{"formula": "LaAsS", "sg": "Pnma", "xc": "r2SCAN+rVV10", "modulus of elasticity in shear [GPa]": 50, "Young's modulus [GPa]": 124}
{"formula": "Hg5W18O54", "sg": "P-62m", "xc": "DFT-r2SCAN", "total magnetic moment per atom [μ_B/atom]": 0.0}
{"formula": "MgCrC2O6", "sg": "C2/c", "xc": "r2SCAN+U+rVV10", "crystallographic density D_x [g cm⁻³]": 2.94, "E_compound − E_competing phases [meV/atom]": 146}
{"formula": "Sc2MoO6", "sg": "P2_1/c, No. 14", "xc": "DFT-r2SCAN", "formation energy [eV per atom]": -3.1}